Computed values

Within r²SCAN, cubic niobium nitride (space group Fm3̄m) (in uniaxial strain normal to (111), lateral lattice held) (remark: in r2SCAN the structure is unstable, or nearly so, even before it's strained) is found to have a distance between the Nb-N neighbours that the load stretches most (at 0% tensile strain) of 2.206 Å, a distance between the Nb-N neighbours that the load stretches most (at 1.2% tensile strain) of 2.214 Å, a distance between the Nb-N neighbours that the load stretches most (at 3% tensile strain) of 2.228 Å, a distance between the Nb-N neighbours that the load stretches most (at 6% tensile strain) of 2.251 Å, a distance between the Nb-N neighbours that the load stretches most (at 9% tensile strain) of 2.274 Å and a distance between the Nb-N neighbours that the load stretches most (at 12% tensile strain) of 2.297 Å.